* Ag3FeCl6 in P-31c: r2SCAN+rVV10 E_f -0.85 eV/atom
* ScTi4Cl10 in P1: r2SCAN+U+rVV10 E_f -1.94 eV/atom
* HgPt2I6 in P-1: r2SCAN+rVV10 E_f -0.16 eV/atom
* SrCa2SnS4 in P2/m: r2SCAN+rVV10 E_f -1.94 eV/atom
* Mn2Cr4Se7S in R3m: r²SCAN E_f -0.92 eV/atom
* Rb in Fddd: r²SCAN E_f 0.06 eV/atom
* CsCr2F6 in P212121: r2SCAN+U E_f -2.95 eV/atom
* ordered CsHg0.5Zn0.5F3 in Fm-3m: r²SCAN E_f -2.50 eV/atom